Calculated properties

Q: What does r²SCAN+rVV10 give for the polar Pca2₁ phase of ZrO₂ with 6.25 cat.% Ti ((001) thin film, in-plane biaxial strain 0%, one Zr₃₀Ti₂O₆₄ quasirandom supercell, homogeneous ferroelectric switching along the Pbcm path in which O²⁻ penetrates the cation planes) (remark: this method missed its lab check; real films switch at far lower fields)?
A: The intrinsic coercive field from the path's steepest slope (forward) is 12.9 MV/cm and the intrinsic coercive field from the path's steepest slope (backward) is 12.9 MV/cm.

Task: estimate the rev-vdW-DF2//r²SCAN+rVV10 result for the reaction Sn-O-H* + Hf(NMe2)4 → Sn-O-Hf(NMe2)3* + HNMe2 (next cycle's ligand exchange; following O-H* + SnCl4 → O-SnCl3* + HCl and then O-SnCl3* + H2O → O-SnCl2(OH)* + HCl and then O-SnCl2(OH)* + H2O → O-SnCl(OH)2* + HCl and then O-SnCl(OH)2* + H2O → O-Sn(OH)3* + HCl; the grafted Sn is bonded to one O and one OH of the surface) on α-cristobalite SiO2(101) with 4.9 single silanols per nm² (1.63 nm² cell) (remark: not checked against measurements; other bonds change too).
Answer: reaction energy (from the separated reactants to the separated products) -1.39 eV, reaction energy (from the separated reactants to the adsorbed products, before desorption) -2.87 eV and desorption energy of the gaseous product 1.48 eV

Q: What does PBE0-D3(BJ)//ωB97X-D3(BJ) give for the gas-phase ion-pair formation e⁻ + TiCl3(acac) → TiCl3⁻ + acac⁺ (rearranged) + e⁻ (acac: acetylacetonato) (remark: not checked against measurements)?
A: The thermochemical threshold energy at 0 K is 10.08 eV.

Task: estimate the scalar-relativistic MP2 result for an isolated pair of neutral Ag and Ba atoms (lowest electronic state found, spin-unrestricted) (remark: unlike r2SCAN's).
Answer: net number of unpaired spins (0.7 Å apart) 5

Q: What does r2SCAN give for a Zn atom (bonded to 4 O; 3.24 Å from the defect) at interstitial H (charge -1; as a hydroxyl; nearest metals Zn at 2.5 Å, Zn at 2.5 Å, In at 2.6 Å, In at 2.9 Å and In at 3.0 Å) in amorphous In-Ga-Zn oxide (In:Ga:Zn = 4:2:3) (remark: not checked against measurements; a learned potential made the glass; it may ionize in a larger cell; metals trap two of the electrons, and in HSE06 such forms are almost never as stable as charge +1; without the cell's charged background, about 0.2 eV higher per unit of positive charge; with the core hole its sign may differ)?
A: The initial-state Zn 1s binding-energy shift (relative to its element's mean in the defect-free film) is -0.23 eV and the initial-state Zn 1s binding-energy shift (relative to the same atom without the defect) is 0.24 eV.

Task: estimate the r²SCAN+rVV10 result for monoclinic HfO₂, space group P21/c, doped with yttrium (6.25% of cation sites) and containing 1.56% compensating oxygen vacancies (on a (001) polar-phase template at +1% epitaxial strain, in its own energetically favored orientation, one Hf₃₀Y₂O₆₃ quasirandom configuration).
Answer: mean Bader charge of Y 2.23 e, mean Bader charge of Hf 2.72 e and mean Bader charge of O -1.37 e

Task: estimate the HSE06 result for interstitial O in a-InGaZnO₄ cooled at a rate of 3 K ps⁻¹ (at a site where it rests at charge 0 as a peroxide ion, with O bonded to Zn at 1.97 Å, Ga at 2.11 Å, In at 2.29 Å, and O bonded to Zn at 2.08 Å, Zn at 2.14 Å, Fermi level at the conduction band minimum, against ½O2) (remark: a learned potential made the glass; not checked against measurements, and a related check on crystals missed; one site in one model; includes a lasting rearrangement of the glass).
Answer: formation energy (charge 0) 1.13 eV

Q: What does LAK on r²SCAN geometries give for an O atom (neighbours Zn at 2.00 Å (which has 4 O), In at 2.11 Å (5 O), In at 2.19 Å (5 O), In at 2.40 Å (6 O); 3.39 Å from the defect) at an O vacancy holding one H (charge +1; as H on metal; the missing O was bonded to 4 In and 1 Zn; nearest metals Zn at 1.9 Å, In at 2.4 Å, In at 2.6 Å, In at 2.8 Å and In at 2.8 Å) in indium zinc oxide (amorphous, 5 In per 1 Zn) (remark: such values missed their lab check; a learned potential made the glass)?
A: The quadrupole coupling C_Q of ¹⁷O is -3.34 MHz and the field-gradient asymmetry η is 0.42.